DFT results

compound  space group  case  method  remark  surface energy per unit area [J/m2]
hexagonal TiB$_{2}$ (10$\bar{1}$1)  -  film thickness 12.1 Å  HSE12s  doubtful: it includes the strain energy of another functional's geometry  3.45
Hf$_{2}$ZrMo$_{3}$N$_{6}$ (10$\bar{1}$0)  P$\bar{6}$2m  film thickness 4.4 Å  DFT-r2SCAN  -  2.53
Ba$_{2}$AuP (11$\bar{2}$0)  R3m  film thickness 4.6 Å  BEEF-vdW  doubtful: it includes the strain energy of another functional's geometry  0.51
TiCu3Al2  P63/mmc  (10-10) surface, 3.5 Å film  EAM (force field)  -  1.51
TaSiC$_{2}$ (010)  Cm  film thickness 8.1 Å  rev-vdW-DF2  doubtful: it includes the strain energy of another functional's geometry  2.23
Pt$_{5}$Ag (100)  Cmmm  film thickness 7.9 Å  DFT-HSE06  doubtful: it includes the strain energy of another functional's geometry  1.77
Ga$_{4}$AlAs$_{5}$ (100)  I$\bar{4}$  film thickness 13.5 Å  MACE-MPA-0 (machine-learned potential)  -  0.84
beta-PbO$_{2}$ (100)  -  film thickness 5.0 Å  N12  -  0.74
RhPt$_{2}$Sn$_{4}$ (10$\bar{1}$1)  R$\bar{3}$m  film thickness 3.6 Å  DFT-HSE06  doubtful: it includes the strain energy of another functional's geometry  0.87
Co$_{8}$Ga (001)  I4/mmm  film thickness 7.0 Å  PET-OMat-S (machine-learned potential)  -  2.41
ThAsS (100)  P4/nmm  film thickness 7.9 Å  MACE-MPA-0 (machine-learned potential)  -  0.90
TiTaMo$_{2}$ (001)  Cmcm  film thickness 4.5 Å  WC  doubtful: it includes the strain energy of another functional's geometry  2.80
CeNiZn (10$\bar{1}$0)  P$\bar{6}$2m  film thickness 11.9 Å  DFT-PBEsol  -  1.61
Ti$_{2}$VSi$_{3}$ (010)  Amm2  film thickness 5.6 Å  DFT-r2SCAN  doubtful: it includes the strain energy of another functional's geometry  2.18
CoCu$_{2}$Al$_{3}$ (11$\bar{2}$0)  P3m1  film thickness 5.4 Å  DFT-HSE06  doubtful: it includes the strain energy of another functional's geometry  1.27
Nb$_{2}$IrSi$_{2}$ (100)  P4/mbm  film thickness 12.2 Å  PET-OMat-S (machine-learned potential)  -  2.24
Ta$_{5}$Ru$_{6}$Ni (001)  Immm  film thickness 19.1 Å  DFT-PBEsol  -  2.80
RbTlS (110)  C2/m  film thickness 16.8 Å  MS1  doubtful: it includes the strain energy of another functional's geometry  0.15
Ba$_{4}$SbBr$_{5}$ (010)  C2/m  film thickness 4.9 Å  DFT-r2SCAN  -  0.26
InGaNAs (11$\bar{2}$0)  P3m1  film thickness 3.8 Å  DFT-r2SCAN  -  0.52
Hf$_{2}$CuZn$_{6}$ (0001)  P$\bar{3}$m1  film thickness 11.1 Å  r²SCAN+D3(BJ)-ATM+SOC  doubtful: it includes the strain energy of another functional's geometry  1.49
LaIrO$_{4}$ (001)  P2$_{1}$/c  film thickness 11.1 Å  DFT-PBEsol  -  0.92
BaCu$_{2}$P$_{2}$ (100)  P4/nmm  film thickness 8.5 Å  vdW-DF-cx  doubtful: it includes the strain energy of another functional's geometry  1.16
NbNiAs (100)  Pnma  film thickness 12.5 Å  HISS  doubtful: it includes the strain energy of another functional's geometry  2.65